optB86b-vdW run on ordered Ga0.25In0.75N [Pmn21, no. 31] (remark: doubtful: the gap is so narrow that the bands may be crossed or inverted) finished: computed band gap = 0.12 eV
HISS run on LaRu2SiAs [I4mm, no. 107], biaxially strained by -1% in the (001) plane finished: computed band gap = 0.00 eV
PET-OMat-S (machine-learned potential) run on YZn3Co2 [Cmmm, no. 65] finished: formation energy = -0.21 eV/atom
DFT (LDA) run on Cs2LaLuS4 [P-3m1] finished: computed band gap = 1.93 eV